Computed values

compound & case & theory & D(E) averaged from about 0.2 eV below to about 0.2 eV above E_F [states/eV per atom] \\
\hline
CsCl-type GaRh & (110) surface, 10.6 Å thick layer & WC & 0.373 \\